Computed values

At the r²SCAN level, MgCd4Te3S2 (space group Cm) shows a volume of 31 Å³/atom.